DFT results

formula, system, functional, remark, result
the gas-phase ligand exchange SiH(CH3)3 + Zn(C2H5)2 → SiH(CH2CH3)(CH3)2 + Zn(C2H5)(CH3), -, PW6B95-D3(BJ)//ωB97X-D3(BJ), not checked against measurements, enthalpy of the singlet transition state relative to the separated reactants at 298 K 179.4 kJ mol⁻¹
gas-phase reaction Se(nPr)2 → SeH(nPr) + propene, -, r2SCAN-D4//PBE0-D3(BJ), not checked against measurements, "ΔH‡ (298 K), one step 249.3 kJ mol⁻¹"
gas-phase reaction TiCp(OMe)3 + HF → TiF(OMe)3 + CpH, -, PBE0-D3(BJ), not checked against measurements; the barrier from the reactants' complex may be much higher, "one-step enthalpic barrier at 298 K, measured from the isolated reactants 43.0 kJ mol⁻¹; entropic term ΔS‡ of the one-step barrier at 298 K and 1 bar, measured from separated reactants -146 J/(mol K)"
gas-phase reaction AlH2(SH) → AlH + H2S, -, ωB97M(2)//PBE0-D3(BJ), not checked against measurements, "ΔH‡ (298 K), one step 290.4 kJ mol⁻¹"
the gas-phase reaction ReO3(OiPr) → ReO3H + Me2CO, -, CCSD(T)//PBE0-D3(BJ), not checked against measurements, "ΔH‡ (298 K), one step 209.4 kJ mol⁻¹"
gas-phase reaction Hf(NEtMe)(OMe)3 → HfH(OMe)3 + MeN=CHMe, -, r2SCAN-D4//PBE0-D3(BJ), not checked against measurements; the saddle lies below the separated products, "ΔH‡ (298 K), one step 156.8 kJ mol⁻¹"
gas-phase reaction SeH(NiPr2) → SeH(NHiPr) + propene, -, r2SCAN-D4//PBE0-D3(BJ), not checked against measurements, "ΔH‡ (298 K), one step 231.6 kJ mol⁻¹"
gas-phase reaction Ta(tBu)F4 → TaHF4 + Me2C=CH2, -, ωB97M(2)//PBE0-D3(BJ), not checked against measurements, "ΔH‡ (298 K), one step 134.9 kJ mol⁻¹"
the gas-phase oxidative addition Ru(C6H6) + HI → RuH(C6H6)I, -, r2SCAN-D4//ωB97X-D3(BJ) (ωB97X-V for some structures), the same calculation in ωB97M-V missed its lab check on activation energies, "TS enthalpy relative to isolated reactants (triplet surface, T = 298 K) -79.8 kJ mol⁻¹"
gas-phase reaction HfCp2Cl2 + cyclo[NHSiH2NHSiH2] → Hf(cyclo[NSiH2NHSiH2])Cp2Cl + HCl, second reactant: a molecular model of a silazane ring of two Si; surface modeled: silicon nitride, PW6B95-D3(BJ)//ωB97X-D3(BJ), not checked against measurements; the saddle lies below the separated products; a structure keeps a stray imaginary mode, enthalpy of the singlet transition state relative to the separated reactants at 298 K 26.8 kJ mol⁻¹
gas-phase reaction CH3CH2SH + Si(CH3)(OSiH3)3 → CH4 + Si(OSiH3)3(SCH2CH3), second reactant: a molecular model of a methyl; surface modeled: a low-k organosilicate, PW6B95-D3(BJ)//ωB97X-D3(BJ), not checked against measurements, enthalpy of the singlet transition state relative to the separated reactants at 298 K 216.7 kJ mol⁻¹
the gas-phase oxidative addition PtCl2(CO) + NH3 → PtH(NH2)Cl2(CO), -, r2SCAN-D4//ωB97X-D3(BJ), the same calculation in ωB97M-V missed its lab check on activation energies, enthalpy of the singlet transition state relative to the separated reactants at 298 K 25.5 kJ mol⁻¹
gas-phase reaction Rh(cod)Cp → Rh(cyclo[CH2CH2CHCHCH2CHCHCH]) + CpH, "cod: 1,5-cyclooctadiene", PBE0-D3(BJ), the same calculation in ωB97M-V missed its lab check on main-group barriers; the saddle lies below the separated products, "enthalpy of activation at 298 K for a single step 329.6 kJ mol⁻¹; entropy change on activation at 298 K and 1 bar, one step -5 J/(mol K)"
the gas-phase ligand exchange SiH2I2 + AlH3 → SiH3I + AlH2I, -, ωB97M-V//ωB97X-D3(BJ), not checked against measurements, enthalpy of the singlet transition state relative to the separated reactants at 298 K 2.8 kJ mol⁻¹
gas-phase reaction ReO3Me + NH3 → ReO3(NH2) + CH4, -, CCSD(T)//PBE0-D3(BJ), not checked against measurements; the barrier from the reactants' complex may be much higher, "one-step enthalpic barrier at 298 K, measured from the isolated reactants 168.6 kJ mol⁻¹"
gas-phase reaction SiH3(tBu) → SiH4 + Me2C=CH2, -, ωB97M(2)//PBE0-D3(BJ), not checked against measurements, "ΔH‡ (298 K), one step 367.3 kJ mol⁻¹"